According to r2SCAN+rVV10//rev-vdW-DF2, the surface reaction Si2H6_ads → SiH3SiH2_ads + H_ads on Mo(110) with 4.5 × 10¹⁴ cm⁻² of preadsorbed N(CH3)2 (lateral cell area: 1.12 nm²) (remark: the same calculation in rev-vdW-DF2 missed its lab check on clean surfaces' barriers; the layer rearranges into a higher form than its reference, and a lower one may exist; an adsorbed state may be short-lived; the saddle is mainly another motion than the bond's breaking) has a reverse activation barrier from the separately adsorbed products of 3.01 eV. At the RPBE//rev-vdW-DF2 level, the reaction N2* → 2 N* on Si-terminated tetragonal MoSi2(112) precovered with 9.7 N per nm² (1.24 nm² cell) (remark: the surface itself rearranges; the layer rearranges into a lower form than its reference; the layer has a lower arrangement that the search missed; may include a further rebuilding of the surface) shows a reverse activation barrier from the separately adsorbed products of 1.85 eV. According to rev-vdW-DF2, the dissociation step *CHC(C)O → *CCO + *CH on O/Rh(211) with 16.9 O atoms per nm² already on the surface (lateral cell area: 1.07 nm²) (remark: this method missed its lab check on clean surfaces' barriers; the surface itself rearranges; an adsorbed state may be short-lived; the layer rearranges into a lower form than its reference; the layer has a lower arrangement that the search missed; the layer rearranges into a higher form than its reference, and a lower one may exist; may include a further rebuilding of the surface; the layer is metastable) has a reverse activation barrier from the separately adsorbed products of 1.47 eV. At the rev-vdW-DF2 level, the reaction Ru(C6H6)(tmm)* → Ru(CH2C(CH)CH2)(C6H6)* + H* on Ru(0001) precovered with 12.6 O per nm² (1.59 nm² cell, tmm: trimethylenemethane) (remark: this method missed its lab check on clean surfaces' barriers; the barrier may be too low, as DFT didn't follow the whole path) shows a reverse activation barrier from the separately adsorbed products of 1.01 eV.